Crystal, Symmetry, System, Method, Result
Al1 Cu3 Ni4, Pmm2, "Hg_Al center, on 1 of 4 sublattice sites", SevenNet-l3i5 (machine-learned potential), energy of substitution 2.1 eV
Bi1 Ir1 Y1, P31m, -, PBEsol, "near-Fermi-level density of states (DOS, window half-width ≈ 0.4 eV) 0.483 states/eV per atom"